DFT results

At the vdW-DF level, KAgPtF6 (space group P312) (-1% biaxial strain in the (0001) plane) shows a calculated band gap of 2.0 eV.
According to DFT-HSE06, Ni2AuIn (space group P4/mmm) (+1.5% biaxial strain in the (100) plane) has a calculated band gap of 0.0 eV.
At the DFT-PBEsol level, CaIn (space group Pm-3m) (on the lattice of CaLi) shows a calculated band gap of 0.0 eV.
According to DFT-PBEsol, ordered Na0.75Li0.25AlC (space group P-6m2) has a calculated band gap of 0.0 eV.